With r2SCAN meta-GGA, we obtain for ordered CaGa₁.₅Al₀.₅ (Cm, no. 8) a C_abs/V of a small sphere in water (400–700 nm) of 10 μm²/μm³ and a C_abs/V of a small sphere in water (700–1350 nm) of 4.1 μm²/μm³.